Relaxed structures from a DFT study of interstitial Be at the In core of the 30° Shockley partial in InP (F-43m)

They can include metastable forms and reference structures, such as a clean host or a free molecule. Learned potentials proposed many of the starting structures, and made any amorphous part.

The defect in the dipole's cell (BeIn288P288, charge +2), relaxed in r2SCAN:
577
Lattice="22.3452 -20.4671 0.9988 21.172 20.4671 -0.9253 0 0 16.707" pbc="T T T"
P 13.006 9.79 -0.405
In 27.537 7.232 -0.26
P 27.512 9.781 -0.255
In 15.432 10.637 -0.276
In 29.911 10.635 -0.342
P 15.46 13.206 -0.255
P 17.892 6.388 -0.224
P 25.138 6.376 -0.197
In 20.31 7.226 -0.189
P 20.284 9.781 -0.203
In 22.697 10.627 -0.198
P 22.701 13.182 -0.157
In 17.89 14.038 -0.166
In 25.107 14.033 -0.192
P 17.963 16.6 -0.066
P 25.132 16.587 -0.107
In 15.858 0.44 0.039
In 20.39 17.468 -0.048
P 13.522 -0.483 0.146
P 18.298 -3.833 0.211
In 28.008 -2.986 0.236
In 13.55 -3.038 0.3
P 30.531 -7.227 0.395
P 32.978 -3.744 0.368
In 11.179 -6.571 0.49
In 32.949 -6.338 0.484
P 11.229 -4.057 0.502
P 8.741 -7.293 0.624
In 6.349 -3.011 0.747
In 35.421 -3.009 0.84
P 6.393 -0.448 0.88
In 4.062 0.466 1.003
P 42.937 -0.439 1.114
In 40.544 0.429 1.186
P 35.707 -0.456 1.265
P 4.407 3.001 1.255
In 6.861 3.829 1.313
P 6.921 6.386 1.428
In 35.99 3.925 1.506
P 9.975 -0.642 1.64
P 35.977 6.459 1.562
In 9.36 7.199 1.622
In 33.543 0.677 1.668
P 11.891 2.919 1.724
P 33.565 3.157 1.7
In 31.141 7.286 1.696
P 31.135 9.826 1.732
In 11.794 10.66 1.667
In 14.301 3.824 1.848
P 14.242 6.383 1.767
P 28.753 6.404 1.824
P 16.65 9.791 1.824
In 26.31 10.628 1.844
P 26.405 2.972 1.948
In 28.781 3.857 1.858
P 21.523 6.376 1.907
In 16.666 7.23 1.853
In 23.931 7.224 1.895
P 23.904 9.778 1.888
In 19.073 10.628 1.884
P 19.093 13.187 1.921
P 26.307 13.181 1.883
In 21.509 14.04 1.94
P 31.365 -0.445 2.035
In 26.548 0.422 2.046
P 19.181 2.975 1.957
In 21.591 3.821 1.97
P 21.569 16.599 2.034
In 23.981 17.465 2.007
P 24.164 -0.447 2.099
In 12.245 0.407 2.15
In 19.35 0.426 2.135
P 16.95 -0.428 2.189
P 19.532 -17.482 2.309
In 21.945 -16.617 2.26
P 22.008 -14.06 2.344
In 24.426 -13.21 2.349
In 21.998 -6.393 2.344
P 21.931 -3.838 2.266
In 17.104 -2.981 2.304
In 24.341 -2.997 2.271
In 17.216 -13.179 2.404
P 17.207 -10.631 2.433
P 24.449 -10.65 2.379
In 19.617 -9.789 2.382
In 26.87 -9.807 2.423
P 19.587 -7.236 2.364
P 26.864 -7.244 2.391
P 14.711 -3.849 2.415
P 29.251 -3.827 2.362
In 31.682 -2.993 2.418
In 14.756 -6.405 2.454
In 29.285 -6.398 2.466
In 9.965 -3.107 2.485
P 31.726 -10.69 2.565
In 12.377 -9.817 2.574
P 12.36 -7.271 2.616
P 34.163 -7.227 2.601
In 7.536 -6.443 2.722
In 36.597 -6.415 2.834
P 7.562 -3.892 2.784
In 7.822 0.425 2.813
P 36.652 -3.846 2.933
In 39.098 -3.012 3.023
P 2.97 -0.443 3.107
In 0.585 0.434 3.166
P 39.304 -0.451 3.251
In 36.942 0.461 3.373
P 8.134 2.925 3.386
P 37.106 3.009 3.585
P 10.583 6.306 3.734
In 34.776 7.269 3.673
In 10.592 3.72 3.752
In 32.303 3.977 3.777
P 32.346 6.498 3.784
In 12.999 7.208 3.839
P 13.005 9.784 3.777
In 29.928 10.653 3.835
P 29.972 3.004 3.949
In 27.547 7.243 3.922
P 27.526 9.793 3.924
In 15.43 10.63 3.906
P 15.457 13.198 3.933
In 30.044 0.459 4.035
P 15.526 2.97 3.974
In 17.951 3.819 4.03
In 25.207 3.826 4.039
P 17.885 6.377 3.955
P 25.149 6.379 3.982
In 20.305 7.221 3.99
P 20.285 9.78 3.974
In 22.699 10.632 3.98
P 22.715 13.191 4.02
In 17.885 14.032 4.01
In 25.125 14.049 3.986
P 22.813 2.967 4.066
P 17.947 16.593 4.108
P 25.19 16.611 4.07
In 20.371 17.458 4.13
P 27.701 -0.459 4.164
P 20.584 -0.44 4.211
In 15.664 0.424 4.241
In 22.975 0.417 4.188
P 23.13 -17.477 4.347
In 18.348 -16.609 4.408
In 25.554 -16.616 4.351
P 25.627 -14.059 4.442
In 20.807 -13.203 4.438
P 23.208 -7.245 4.441
P 25.562 -3.851 4.379
P 18.32 -3.842 4.386
In 20.721 -2.992 4.35
In 27.976 -3.003 4.415
P 13.225 -0.437 4.375
P 18.393 -14.054 4.483
In 28.053 -13.217 4.508
P 28.088 -10.654 4.523
P 20.815 -10.646 4.47
In 16.004 -9.798 4.534
In 23.231 -9.802 4.463
P 15.977 -7.249 4.526
In 18.38 -6.395 4.456
In 25.626 -6.409 4.466
In 13.478 -2.988 4.482
P 13.603 -10.66 4.629
In 30.515 -9.813 4.634
P 30.527 -7.236 4.574
P 32.982 -3.767 4.561
In 11.117 -6.361 4.678
In 32.95 -6.358 4.667
P 11.061 -3.771 4.696
P 8.738 -7.264 4.802
In 6.436 -3.005 4.916
In 35.426 -2.976 5.016
P 6.729 -0.444 5.006
In 4.284 0.423 5.148
P 42.874 -0.448 5.292
P 35.676 -0.426 5.422
In 40.496 0.431 5.358
P 4.442 2.978 5.423
In 6.883 3.811 5.472
P 6.931 6.375 5.592
In 35.946 3.903 5.693
P 33.515 3.173 5.83
P 35.974 6.442 5.753
In 9.363 7.199 5.792
In 11.795 10.661 5.846
P 11.841 2.884 5.932
In 31.138 7.292 5.897
P 31.134 9.83 5.916
In 33.47 0.662 6.018
In 14.273 3.793 6.038
P 14.229 6.359 5.95
P 28.755 6.397 6.007
In 16.655 7.218 6.031
P 16.646 9.782 6.004
In 26.309 10.621 6.022
P 31.227 -0.479 6.091
P 19.19 2.974 6.131
P 26.41 2.967 6.136
In 21.598 3.819 6.147
In 28.789 3.849 6.056
P 21.526 6.373 6.082
In 23.934 7.22 6.072
P 23.904 9.774 6.064
In 19.07 10.625 6.06
P 19.092 13.187 6.098
P 26.301 13.172 6.065
In 21.509 14.042 6.113
P 21.569 16.602 6.203
In 23.982 17.475 6.166
P 24.151 -0.451 6.304
P 16.973 -0.438 6.288
In 19.367 0.424 6.275
In 26.533 0.416 6.262
In 21.928 -16.617 6.441
P 19.512 -17.484 6.488
P 21.998 -14.062 6.522
In 24.415 -13.206 6.528
P 19.582 -7.239 6.55
In 21.994 -6.398 6.527
P 14.713 -3.859 6.542
P 21.925 -3.843 6.454
P 29.222 -3.848 6.535
In 17.104 -2.989 6.462
In 24.335 -3.002 6.455
In 17.21 -13.186 6.584
P 17.203 -10.637 6.619
P 24.441 -10.65 6.556
In 19.614 -9.793 6.564
In 26.863 -9.813 6.604
P 26.853 -7.252 6.568
In 14.761 -6.412 6.612
In 29.274 -6.413 6.642
In 31.638 -2.989 6.57
In 12.105 0.4 6.571
P 31.728 -10.69 6.741
In 12.379 -9.824 6.709
P 12.363 -7.279 6.706
P 34.164 -7.226 6.785
In 7.532 -6.46 6.914
In 9.929 -3.107 6.925
In 36.595 -6.402 7.014
P 7.531 -3.913 7.006
P 36.646 -3.83 7.114
In 39.101 -3.022 7.207
P 2.984 -0.428 7.201
In 7.681 0.442 7.237
In 0.586 0.433 7.294
P 39.323 -0.467 7.447
In 36.946 0.389 7.576
P 8.09 2.961 7.588
P 9.932 -0.633 7.748
P 37.079 2.959 7.758
In 10.561 3.742 7.948
P 10.575 6.322 7.913
In 34.776 7.297 7.854
In 32.348 3.97 7.981
P 32.357 6.494 7.983
In 12.996 7.214 8.016
P 13.005 9.79 7.955
In 29.915 10.627 8.024
P 15.555 2.974 8.148
P 30.009 2.988 8.133
P 17.894 6.388 8.13
In 27.544 7.226 8.107
P 20.285 9.781 8.15
P 27.515 9.775 8.105
In 15.43 10.641 8.083
P 15.456 13.211 8.114
In 30.087 0.432 8.21
P 22.809 2.963 8.25
In 17.967 3.835 8.202
In 25.207 3.817 8.226
P 25.144 6.37 8.163
In 20.312 7.225 8.165
In 22.697 10.626 8.155
P 22.701 13.182 8.195
In 17.889 14.038 8.19
In 25.107 14.033 8.162
P 25.131 16.587 8.246
P 17.957 16.599 8.293
In 20.384 17.469 8.307
P 27.736 -0.463 8.367
P 20.546 -0.434 8.4
In 15.861 0.44 8.394
In 22.95 0.411 8.387
P 23.132 -17.48 8.515
In 25.56 -16.619 8.51
In 20.705 -2.986 8.531
P 13.524 -0.483 8.501
In 18.315 -16.628 8.588
P 25.629 -14.062 8.609
In 20.799 -13.212 8.618
P 20.814 -10.655 8.648
In 23.229 -9.806 8.644
P 23.21 -7.249 8.62
In 18.368 -6.389 8.636
In 25.627 -6.41 8.646
P 25.564 -3.852 8.56
P 18.299 -3.833 8.566
In 27.978 -3.01 8.601
P 18.386 -14.071 8.66
In 28.06 -13.228 8.676
P 28.09 -10.661 8.698
In 15.993 -9.789 8.713
P 15.959 -7.237 8.708
P 30.528 -7.233 8.749
P 32.977 -3.739 8.718
In 13.551 -3.038 8.655
P 13.581 -10.623 8.809
In 30.517 -9.812 8.812
In 11.18 -6.572 8.847
In 32.946 -6.335 8.84
In 33.543 0.637 8.771
P 11.229 -4.057 8.857
P 8.743 -7.298 8.983
In 6.349 -3.012 9.099
In 35.431 -2.972 9.214
P 6.391 -0.449 9.232
In 4.058 0.466 9.353
P 42.916 -0.436 9.47
In 40.517 0.428 9.552
P 4.408 3 9.608
P 35.701 -0.436 9.728
In 6.861 3.831 9.667
P 6.922 6.388 9.782
In 35.939 3.865 9.872
P 35.967 6.412 9.917
P 9.974 -0.642 9.992
In 9.36 7.203 9.977
In 11.794 10.672 10.023
P 11.891 2.919 10.077
P 33.54 3.01 10.063
P 14.243 6.382 10.121
In 31.143 7.277 10.093
P 31.137 9.818 10.104
In 14.301 3.824 10.202
In 28.815 3.829 10.237
P 28.761 6.382 10.189
In 16.666 7.23 10.206
P 16.652 9.79 10.178
P 23.904 9.778 10.241
In 19.074 10.629 10.237
In 26.31 10.627 10.2
P 26.307 13.18 10.236
P 31.434 -0.389 10.313
P 19.183 2.974 10.312
P 26.428 2.966 10.317
In 21.593 3.821 10.328
P 21.524 6.375 10.261
In 23.932 7.223 10.251
P 19.094 13.188 10.276
In 21.509 14.041 10.292
P 21.568 16.6 10.385
In 23.98 17.466 10.359
P 16.952 -0.429 10.544
P 24.186 -0.446 10.482
In 12.243 0.408 10.502
In 19.352 0.425 10.494
In 26.578 0.418 10.463
In 21.93 -16.621 10.612
P 21.931 -3.84 10.625
In 24.341 -2.999 10.635
P 19.511 -17.483 10.662
P 22.002 -14.064 10.698
In 24.422 -13.212 10.703
P 24.447 -10.651 10.733
In 19.611 -9.798 10.737
P 19.584 -7.242 10.719
P 26.866 -7.241 10.744
In 21.996 -6.396 10.701
P 29.254 -3.82 10.712
In 17.105 -2.982 10.66
In 31.674 -2.94 10.749
In 17.202 -13.2 10.758
P 17.201 -10.648 10.787
In 26.87 -9.806 10.777
In 14.756 -6.406 10.81
In 29.288 -6.39 10.816
P 14.712 -3.851 10.77
In 9.964 -3.106 10.838
P 31.728 -10.685 10.922
In 12.379 -9.821 10.932
P 12.36 -7.275 10.972
P 34.161 -7.212 10.959
In 7.536 -6.443 11.077
P 7.561 -3.892 11.137
In 36.591 -6.388 11.199
In 7.822 0.426 11.163
P 36.637 -3.816 11.32
In 39.092 -3.014 11.386
P 2.968 -0.441 11.459
In 0.583 0.436 11.516
P 39.31 -0.457 11.638
In 33.517 0.684 11.679
P 8.134 2.926 11.739
In 36.952 0.436 11.874
P 37.096 2.998 11.955
In 34.788 7.256 12.028
In 10.592 3.722 12.105
P 10.584 6.308 12.087
P 13.005 9.788 12.129
In 32.376 3.918 12.246
P 32.373 6.445 12.16
In 12.999 7.211 12.191
In 29.924 10.655 12.196
P 15.524 2.969 12.327
P 30.021 2.973 12.325
P 17.884 6.376 12.307
P 25.149 6.378 12.337
In 20.303 7.223 12.342
In 27.549 7.236 12.278
P 20.285 9.781 12.326
P 27.525 9.789 12.278
In 15.431 10.633 12.258
In 22.698 10.633 12.331
P 15.46 13.2 12.283
In 25.124 14.051 12.337
P 22.818 2.968 12.422
In 17.948 3.819 12.382
In 25.215 3.826 12.398
P 22.715 13.193 12.371
In 17.887 14.035 12.366
P 25.19 16.612 12.421
In 30.207 0.42 12.527
P 17.95 16.594 12.467
In 20.373 17.457 12.484
P 20.59 -0.439 12.57
P 27.82 -0.45 12.557
In 15.66 0.424 12.593
In 22.982 0.418 12.557
P 23.128 -17.475 12.695
In 25.552 -16.613 12.701
P 18.321 -3.844 12.741
P 25.581 -3.841 12.738
In 20.722 -2.991 12.708
P 13.221 -0.438 12.728
In 18.333 -16.613 12.769
P 18.39 -14.058 12.838
P 25.629 -14.055 12.795
In 20.803 -13.203 12.793
P 20.817 -10.646 12.824
In 23.233 -9.798 12.818
P 23.217 -7.239 12.796
In 18.38 -6.397 12.81
In 25.636 -6.4 12.823
In 13.477 -2.988 12.835
In 28 -3 12.782
In 28.055 -13.21 12.861
P 28.093 -10.645 12.877
In 16.005 -9.805 12.888
P 15.978 -7.255 12.88
P 30.536 -7.217 12.925
P 32.985 -3.718 12.9
P 13.605 -10.672 12.983
In 30.519 -9.797 12.989
In 11.116 -6.361 13.032
In 32.951 -6.312 13.017
P 11.059 -3.771 13.049
P 8.735 -7.262 13.158
In 6.435 -3.002 13.267
In 35.411 -2.878 13.399
P 6.731 -0.442 13.357
In 4.286 0.426 13.498
P 42.891 -0.45 13.651
In 40.518 0.432 13.73
P 4.443 2.981 13.773
In 6.884 3.814 13.823
P 35.543 -0.327 13.922
P 6.933 6.378 13.944
Be 33.605 0.699 14.123
In 35.909 3.866 14.065
P 35.965 6.413 14.11
In 9.364 7.205 14.144
In 11.796 10.673 14.195
P 11.84 2.884 14.284
P 33.576 2.873 14.252
P 14.229 6.359 14.302
In 31.148 7.278 14.253
P 31.137 9.818 14.267
In 14.272 3.793 14.39
In 28.806 3.839 14.405
P 21.522 6.376 14.434
P 28.761 6.39 14.359
In 16.655 7.217 14.383
In 23.929 7.225 14.422
P 16.648 9.78 14.354
P 23.9 9.778 14.416
In 19.07 10.624 14.413
In 26.306 10.624 14.371
P 26.299 13.175 14.416
P 19.185 2.975 14.482
P 26.423 2.966 14.49
In 21.592 3.823 14.495
P 19.095 13.185 14.451
In 21.511 14.041 14.466
In 23.985 17.476 14.519
P 16.966 -0.439 14.639
P 31.686 -0.279 14.573
In 19.357 0.425 14.624
In 26.585 0.415 14.628
P 21.574 16.6 14.556
P 24.19 -0.443 14.659
P 19.523 -17.479 14.839
In 21.936 -16.61 14.792
P 21.935 -3.838 14.808
In 17.102 -2.99 14.814
In 24.347 -2.996 14.811
P 22.006 -14.053 14.874
In 17.201 -13.201 14.94
In 24.423 -13.194 14.88
P 24.455 -10.635 14.908
In 19.611 -9.796 14.918
P 19.585 -7.24 14.903
P 26.884 -7.222 14.921
In 21.998 -6.395 14.881
P 14.711 -3.861 14.894
P 29.299 -3.783 14.889
In 31.714 -2.843 14.924
In 12.103 0.4 14.924
P 17.201 -10.648 14.973
In 26.878 -9.788 14.956
In 14.76 -6.414 14.965
In 29.309 -6.36 14.993
P 31.73 -10.684 15.093
In 12.378 -9.827 15.059
P 12.362 -7.282 15.057
P 34.164 -7.212 15.129
In 7.528 -6.453 15.266
In 9.928 -3.105 15.278
In 36.596 -6.391 15.357
P 7.529 -3.908 15.358
P 36.652 -3.82 15.451
In 39.104 -3.005 15.562
P 2.998 -0.429 15.554
In 0.603 0.436 15.647
In 7.681 0.443 15.59
P 39.321 -0.451 15.808
In 36.951 0.448 15.904
P 8.09 2.963 15.94
P 9.932 -0.632 16.103
P 37.121 2.999 16.12
In 34.768 7.298 16.196
In 10.56 3.742 16.301
In 32.381 3.898 16.263
P 10.575 6.322 16.265
P 32.369 6.44 16.317
In 12.996 7.214 16.367
P 15.553 2.974 16.5
P 30.016 3.005 16.498
In 30.223 0.459 16.554
P 22.801 2.965 16.595
In 17.965 3.836 16.554
In 25.197 3.824 16.563
P 20.537 -0.434 16.744
P 27.839 -0.434 16.711
In 22.939 0.414 16.718
P 23.14 -17.476 16.865
In 18.35 -16.607 16.943
In 25.565 -16.615 16.862
P 25.591 -3.835 16.911
In 20.704 -2.985 16.88
P 18.4 -14.054 17.015
P 25.633 -14.058 16.961
In 20.811 -13.199 16.97
In 28.063 -13.224 17.028
P 20.824 -10.643 17
In 23.239 -9.795 16.995
P 23.224 -7.237 16.972
In 18.367 -6.389 16.987
In 25.642 -6.394 16.996
P 28.093 -10.656 17.05
In 15.991 -9.79 17.063
P 15.959 -7.237 17.059
P 13.578 -10.623 17.16
In 30.518 -9.807 17.163
